Calculated properties

B2 AuZn in Pm-3m was studied in DFT (r2SCAN), where its calculated density equals 13.96 g/cm³, its energy above the convex hull of competing phases equals 10 meV per atom, its atomisation energy per atom equals 2.67 eV/atom and its density of states at the Fermi level equals 0.23 per eV per atom.

Within r²SCAN+rVV10, Rh₄YSi₂ in P4₂/mnm, No. 136 is found to have a calculated density of 8.66 g/cm³, an energy above the convex hull of competing phases of 72 meV per atom, an atomisation energy per atom of 6.26 eV/atom and a density of states at the Fermi level of 0.45 per eV per atom.

HfBr₂F₂ in I4/mmm, No. 139 was studied in r²SCAN+D4, where its calculated density equals 4.72 g/cm³ and its energy above the convex hull of competing phases equals 66 meV per atom.

Al₄Si₉P₃ in P4̄m2, No. 115 was studied in DFT (r2SCAN), where its calculated density equals 2.28 g/cm³, its atomisation energy per atom equals 4.40 eV/atom and its density of states at the Fermi level equals 0.056 per eV per atom.

Al₂MgTe₄ in Fd3̄m, No. 227 was studied in r²SCAN+rVV10, where its calculated density equals 4.87 g/cm³, its energy above the convex hull of competing phases equals 79 meV per atom and its atomisation energy per atom equals 3.37 eV/atom.

Ag₇RbS₄ in P4/n, No. 85 was studied in DFT (r2SCAN), where its calculated density equals 6.25 g/cm³, its energy above the convex hull of competing phases equals 18 meV per atom and its atomisation energy per atom equals 3.04 eV/atom.

Within BEEF-vdW, MoNbAgO₆ in P4̄2₁m, No. 113 is found to have a calculated density of 5.41 g/cm³.

Within DFT (r2SCAN), Rb3YF6 in R3 is found to have a calculated density of 3.58 g/cm³, an energy above the convex hull of competing phases of 20 meV per atom and an atomisation energy per atom of 4.71 eV/atom.